DFT results

| formula | space group | system | method | remark | result |
|---|---|---|---|---|---|
| cobalt | P6_3/mmc, #194 | randomly distributed P_Co substitutional defects, 3.1 per 100 host sites, ferromagnetic initial configuration, static lattice, directionally averaged, two-current model | PBEsol + Kubo-Greenwood | not checked against measurements; spin mixing could raise it | residual resistivity 25.8 μΩ cm; residual resistivity per defect concentration 8.3 μΩ cm per % of sites |
| a-Si3N4 slab terminated by NH2 (4.3 nm⁻²) and NH (4.3 nm⁻²) | - | reaction N-H* + HfCp(OMe)3 → N-Hf(C5H5)(OMe)2* + MeOH (HfCp(OMe)3 = (cyclopentadienyl)trimethoxohafnium), surface cell area 1.16 nm² | ωB97M-V//r2SCAN+rVV10 | r2SCAN+rVV10 missed its lab check on barriers; its edge-sharing tetrahedra may be unusually reactive; one patch of a glass that a learned potential made; the slab has a lower form | activation barrier (from the adsorbed state) 0.85 eV; transition-state energy (relative to the separated reactants) -0.61 eV |